perturbation theory (r2SCAN) run on tetragonal AuAlSiTe₄ [I4̄, no. 82], temperature: 600, bands: hse06, carriers: holes, doping: 19 finished: electronic relative permittivity ε_el provided to AMSET = 10.3
perturbation theory (r2SCAN) run on rhombohedral Cu₃ScSe₃ [R3̄, no. 148], temperature: 300, bands: hse06, carriers: electrons, doping: 19 finished: electronic relative permittivity ε_el provided to AMSET = 12.0
perturbation theory (r2SCAN) run on trigonal Ge₃Te₂Se [P3m1, no. 156], temperature: 900, bands: hse06, carriers: electrons, doping: 19 finished: electronic relative permittivity ε_el provided to AMSET = 32.9
perturbation theory (r2SCAN) run on tetragonal Ag₂BeGeTe₄ [I4̄, no. 82], temperature: 600, bands: hse06, carriers: electrons, doping: 19 finished: electronic relative permittivity ε_el provided to AMSET = 11.3